Compound  Space group  System  Method  Remark  Result
Ba2O6TaTi  P4/mmm  -  MACE-MPA-0 (machine-learned potential)  -  average volume per atom 14 A^3/atom
Gd3RbS6Tl2  C2/m  -  DFT-r2SCAN  doubtful  electron effective mass 0.74 mₑ
Be2Br6CsK  Cm  +1.5% biaxial strain in the (100) plane  PBEsol+D3(BJ)  -  strain energy per atom 1.887 meV per atom; mean biaxial stress (tension positive) 0.707 GPa
AgPdZn3  C2/c  -  DFT-r2SCAN  -  density 9.277 g/cc; mean NN distance 2.650 Å; a 4.640 Å; b-axis lattice constant 14.03 Å; lattice constant c 4.751 Å; angle β between the conventional lattice vectors a and c 108.2 deg